Calculations on Zr$_6$RuO(010) surface (Pmc2$_1$) with r²SCAN yield an electron work function of 3.5 eV.
Calculations on TbAgSe$_2$ (I4$_1$md) with rev-vdW-DF2 yield a volume of 25 A^3/atom.